First-principles data

compound & symmetry & case & functional & density of states within about 0.4 eV of the Fermi level [states/eV per atom] \\
\hline
ScZr$_4$Se$_8$ & R-3m, no. 166 & Zr$_{Se}^{0}$ (4-fold site), 26-atom cell & HISS & 0.328 \\